Simulation summary

Ba1 Hf1 N2 in P4/nmm by r2SCAN -> holes' least distance to the next band, among the states near their edge 0.00 eV, hole mass in the lightest direction 0.61 mₑ, hole mass in the heaviest direction 3.59 mₑ, distance from the holes' edge to the other spin's 0.00 eV, holes' distance to the next band at their edge 0.00 eV
In2 O6 W1 in P212121 by HSE06 -> calculated band gap 4.26 eV
Fe1 K2 Na1 O3 in P-1 by r2SCAN -> shear modulus 19 GPa, Young's modulus 50 GPa
Co1 Os1 Y1 in Imma by r2SCAN -> density 11.08 g/cm³, energy above competing phases -23 meV/atom, cohesive energy 5.91 eV/atom, states at Fermi level 0.46 per eV per atom